tetragonal Rh$_{3}$CuAl$_{4}$ in P4/mmm; GGA-PBEsol; wavenumber of the lowest-lying optical phonon at the Brillouin zone centre (negative if imaginary): 93.81 cm^-1; phonon-limited basal-plane resistivity at room temperature: 6.316 μΩ cm; phonon-limited resistivity along the c axis at room temperature: 5.990 μΩ cm; electron-phonon coupling constant λ: 0.133; electronic MFP λ$_{e}$ (T = 300 K): 37.95 nm
Cd6TeSe5 in Cm; SCAN+rVV10 (remark: doubtful: it includes the strain energy of another functional's geometry); heat of formation: -0.6 eV per atom
tetragonal NaCu$_{2}$PSe$_{4}$ in I$\bar{4}$2m; PET-OMAD-S (machine-learned potential); compression modulus: 51 GPa
orthorhombic CoNiGeSi in Pmc2$_{1}$, same cell size and shape as PdNiGeSi; r²SCAN; average nearest-neighbor distance ⟨d$_{NN}$⟩: 2.357 Å; mean bond length between the Co site and its 10 nearest neighbours: 2.603 Å
orthorhombic AlBNP in Pmm2, ε$_{biax}$ = -3% in the (010) plane; CHGNet 0.3.0 (machine-learned potential) (remark: doubtful: it relaxed to a cell whose proportions differ from the given one's by over 8%; without LO-TO splitting); highest-frequency Γ mode without LO–TO splitting: 708 cm^-1
monoclinic Ca$_{3}$MgPBiI$_{2}$ in Pm; HSE; calculated min. direct gap: 1.067 eV
trigonal Al$_{3}$AsSb$_{2}$ in P3m1, under 0.5 GPa; PET-OMAD-S (machine-learned potential); direction-averaged lattice contribution to the thermal conductivity at room temperature: 27.30 W m⁻¹ K⁻¹; κ$_{L}$ (⊥ c, 300 K): 28.94 W m⁻¹ K⁻¹; c-axis lattice thermal conductivity at room temperature: 24.02 W m⁻¹ K⁻¹; isotopically pure lattice thermal conductivity κ$_{pure}$ at room temperature, averaged over x, y and z: 27.70 W m⁻¹ K⁻¹
tetragonal V$_{3}$Al in P4/mmm; HSE; V/N: 14 Å³ per atom
monoclinic ordered In$_{0.5}$Ga$_{0.5}$P$_{0.5}$Sb$_{0.5}$ in Cm; optB86b-vdW (remark: doubtful: it includes the strain energy of another functional's geometry); heat of formation: -0.1 eV per atom
VZn3 in Pm-3m; PET-OMAD-S (machine-learned potential) (remark: without LO-TO splitting); highest-frequency Γ mode without LO–TO splitting: 276 cm^-1
rhombohedral ordered Ge$_{0.8}$Sn$_{0.2}$ in R3m; HSE; calculated energy gap: 0.0 eV
rhombohedral Ca$_{2}$AuO$_{2}$Br in R$\bar{3}$m, ε$_{biax}$ = -1.5% in the (0001) plane; AM05; energy difference ΔE with respect to the unstrained lattice: 3.644 meV per atom; mean in-plane stress σ$_{∥}$ (positive = tensile): -1.891 GPa